Computed values

Calculations on Ni substituting for Al in wurtzite AlN (charge 0, spin 3/2, about C3v symmetry, nucleus: Al with 4 N at 1.88 to 1.90 Å, 3.11 Å from the atom with the most spin, mean of 6 alike) with HSE06 (remark: the isotropic part lacks core polarization) yield an aluminum-27 A-tensor principal value closest to zero of -0.20 MHz, an intermediate-magnitude principal value of the ²⁷Al hyperfine tensor of 0.29 MHz and a largest-magnitude principal component of A(²⁷Al) of 1.80 MHz.
With HSE06, we obtain for Mn on Al's site in alpha-Al2O3 in R-3c (charge +1, spin 3/2, about C3 symmetry, nucleus: Al with 6 O at 1.83 to 2.02 Å, 2.66 Å from the atom with the most spin) (remark: the isotropic part lacks core polarization) an aluminum-27 A-tensor principal value closest to zero of 0.85 MHz, an intermediate-magnitude principal value of the ²⁷Al hyperfine tensor of 0.85 MHz and a largest-magnitude principal component of A(²⁷Al) of 4.07 MHz.
Calculations on Al substituting for Hf complexed with a missing O atom in ferroelectric orthorhombic HfO2 (charge +2, spin 1/2, on the O site with 4 Hf at a mean 2.18 Å, about C1 symmetry, nucleus: Al with 6 O at 1.92 to 1.96 Å, part of the defect, 1.93 Å from the atom with the most spin) with HSE06 (remark: the electron may be partly the host's own; the isotropic part lacks core polarization) yield an aluminum-27 A-tensor principal value closest to zero of -24.9 MHz, an intermediate-magnitude principal value of the ²⁷Al hyperfine tensor of -27.6 MHz and a largest-magnitude principal component of A(²⁷Al) of -28.0 MHz.